Calculated properties

rSCAN gives α-magnesium hydride in P4₂/mnm, No. 136 (under an applied pressure of 4.5 GPa) a calculated min. direct gap of 5.438 eV.

MS1 predicts that Ag₂SrS₂ in I4/mmm, No. 139 has a formation energy of -0.82 eV per atom.

PET-MAD-S 1.6 (machine-learned potential) predicts that MgZn3Se3Te in Amm2 has a Voigt–Reuss–Hill shear modulus of 24.84 GPa, a polycrystalline Young's modulus (Hill) of 64.47 GPa, a Hill-averaged Poisson ratio of 0.298, a longitudinal sound speed in the polycrystalline material of 4.218 km s⁻¹, a vt (polycrystal) of 2.263 km s⁻¹ and a Debye temperature from elastic constants of 257.2 K.

DFT (r2SCAN) predicts that AlP in P42/mnm (+0.5% biaxial strain in the (100) plane) has a volume per atom of 21.5 A^3/atom.

GAM predicts that AgRbS in P6₃/mmc, No. 194 has a CBM effective mass of 0.14 m0.

DFT (r2SCAN) predicts that Ti2Ru in P4/mmm has a volume per atom of 15.3 A^3/atom.

AM05 predicts that Ni2Au in Fd-3m has a volume per atom of 12.4 A^3/atom.

DFT (PBEsol) gives InSnRbF₆ in P1, No. 1 a minimum optical phonon frequency ω_min at the Γ point (imaginary modes negative) of 51.72 cm-1, an average electronic part of the relative permittivity of 2.555 and a directionally averaged long-wavelength refractive index of 1.599.

DFT (PBEsol) gives Zr2InN in P63/mmc (+2% biaxial strain in the (11-20) plane) a volume per atom of 17.5 A^3/atom.

r2SCAN+rVV10 gives SnTiO3 in P21/m (-1.2% biaxial strain in the (010) plane) a cell parameter a of 6.077 Å, a unit-cell edge length b of 3.679 Å, a lattice parameter c of 6.620 Å, a calculated density of 5.169 g/cc, a mean NN distance of 1.887 Å and a shortest Sn–neighbor distance in the first coordination shell of 2.100 Å.

hybrid DFT (HSE06) predicts that AuSrO₂ in C2/m, No. 12 has a calculated E_gap of 2.90 eV.

Tersoff (force field) gives zinc oxide (ZnO) in P3m1, No. 156 (biaxially strained by +2.4% in the (0001) plane, cell otherwise fixed) an E_strain of 13.26 meV per atom and a mean in-plane stress σ∥ (positive = tensile) of 7.157 GPa.